At the DFT-r2SCAN level, orthorhombic Ag₅ZnGa₂ (space group Immm, #71) shows a reflectance (450 nm) of 74 %, a reflectance (550 nm) of 76 %, a reflectance (633 nm) of 77 % and a reflectance (650 nm) of 77 %.